Computed values

When the reaction Sr(CH3)2* → Sr vacancy + Sr(CH3)2(g) at a top Sr atom (originally bonded to 7 F) on (111) SrF2 (1.29 nm² cell) is calculated with ωB97M-V//r2SCAN+rVV10 (remark: not checked against measurements), the desorption energy of the etch product is 6.11 eV.
When the reaction Hf(tfac)2* + 2 Cl* → Hf vacancy + HfCl2(tfac)2(g) (tfac = trifluoroacetylacetonate) at a top Hf atom (originally bonded to 4 O and 3 Cl) on chlorinated monoclinic HfO2(-111), with 9.2 Cl per nm² (1.31 nm² cell) is calculated with RPBE//r2SCAN+rVV10 (remark: not checked against measurements; includes the strain of a crowded layer; may include a rearrangement of the surface), the desorption energy of the etch product is -1.52 eV.
When the reaction Mg* + 2 F* → Mg vacancy + MgF2(g) at a top Mg atom (originally bonded to 5 F) on (110) MgF2 (1.58 nm² cell) is calculated with rev-vdW-DF2//r2SCAN+rVV10 (remark: not checked against measurements), the desorption energy of the etch product is 5.42 eV.
We ran r2SCAN+rVV10 on the reaction Al(py)2* + 3 F* → Al vacancy + AlF3(py)2(g) (py = pyridine) at a top Al atom (originally bonded to 5 F) on α-AlF3(01-12) at its fivefold-coordinated site (1.92 nm² cell) (remark: not checked against measurements; a state may be metastable) and found that its desorption energy of the etch product is 4.29 eV.